At the HSE level, Ag substituting for Ir in IrPd3Al4 (space group R3) (1 in 4) shows a substitution energy of 1.5 eV.

According to r²SCAN, an Y-for-Sr substitution (Y_Sr) in SrSnO3 (space group Imma, no. 74) (sublattice concentration 1/6) has a substitution energy of -0.2 eV.

According to GGA-PBEsol, a P-for-As substitution (P_As) in Pt5ZnAs (space group P4/mmm, no. 123) (sublattice concentration 1/4) has a substitution energy of -0.8 eV.

At the MACE-MPA-0+D3(BJ) (machine-learned potential) level, an As-for-Sc substitution (As_Sc) in wolframite-type ScTaO4 (sublattice concentration 1/4) shows a substitution energy of 7.0 eV.

At the GGA-PBEsol level, a Cr-for-Mn substitution (Cr_Mn) (site 1 of 5) in Mn14FeCo (space group P4/mmm, no. 123) (sublattice concentration 1/28) (remark: doubtful) shows a substitution energy of 0.4 eV.

At the HSE level, a Fe-for-vanadium substitution (Fe_V) in CV2 (space group P-3m1, no. 164) (sublattice concentration 1/18) (remark: doubtful: it includes the strain energy of another functional's geometry) shows a substitution energy of 3.0 eV.

At the GGA-PBEsol level, a Sb-for-Pb substitution (Sb_Pb) in Rb2CdPb (space group Cmcm, no. 63) (sublattice concentration 1/8) (remark: doubtful) shows a substitution energy of -0.8 eV.

According to SevenNet-l3i5 (machine-learned potential), a Sb-for-P substitution (Sb_P) (next to 2 Co, 1 Fe and 1 P) in FeCoP4 (space group P2/m, no. 10) (sublattice concentration 1/16) has a substitution energy of 1.0 eV.

At the HSE level, a Ti-for-Sc substitution (Ti_Sc) in Sc2BiSe (space group R-3m, no. 166) (sublattice concentration 1/14) shows a substitution energy of 1.5 eV.

At the HSE level, a Bi-for-Si substitution (Bi_Si) in HfPtSi (space group Pnma, no. 62) (sublattice concentration 1/8) (remark: doubtful: it includes the strain energy of another functional's geometry) shows a substitution energy of 3.2 eV.

According to LDA, a Ge-for-Si substitution (Ge_Si) in Zr5Si3 (space group P-31m, no. 162) (sublattice concentration 1/18) (remark: doubtful: it includes the strain energy of another functional's geometry) has a substitution energy of 0.0 eV.

According to r2SCAN+rVV10, Ag substituting for Ir in Ca4IrO6 (space group R-3c) (1 in 4) (remark: doubtful: the cell isn't fully relaxed) has a substitution energy of 2.9 eV.

At the GGA-PBEsol level, a Sn-for-Y substitution (Sn_Y) in Y2Si2O7 (space group P2_1/m, no. 11) (sublattice concentration 1/8) shows a substitution energy of 7.0 eV.

At the r²SCAN level, a Sb-for-As substitution (Sb_As) (site 2 of 2) in In8N3As5 (space group I-4m2, no. 119) (sublattice concentration 1/10) shows a substitution energy of 1.0 eV.

At the HSE level, a Ga-for-In substitution (Ga_In) (7-fold site) in Sr3Au2In7 (space group C2/m, no. 12) (sublattice concentration 1/21) shows a substitution energy of 0.1 eV.

At the PET-OMat-S+D3(BJ) (machine-learned potential) level, a Ge-for-As substitution (Ge_As) (site 2 of 3) in ordered InP0.2As0.6Sb0.2 (space group C2, no. 5) (sublattice concentration 1/9) shows a substitution energy of 1.0 eV.